Computed values

Crystal	Symmetry	Case	Method	Remark	Largest spin moment on one atom [μB]
rhombohedral PdErO2	R-3m	-	GGA-PBEsol	-	2.794
trigonal OsMoKO6	P-31m	-	HSE06	doubtful: a missing or small moment may come from starting with too little spin, or none	0.011
monoclinic IrTiHf2O8	C2/m	-3% biaxial strain in the (001) plane	HSE06	-	0.722
tetragonal NiCa2N2	I4/mmm	+2.4% shear strain between [001] and [110]	mBJ	-	1.218